Computed values

Task: estimate the r²SCAN+rVV10 result for InAl3STe5 [Cm] (on the lattice of InSb3STe5).
Answer: mean distance to the closest neighbouring atom 2.567 angstrom and average distance from the Al site to its 6 nearest neighbors 3.017 angstrom

Task: estimate the mTASK result for BaIrPtO6 [P312].
Answer: net spin moment 0.3 Bohr magnetons per atom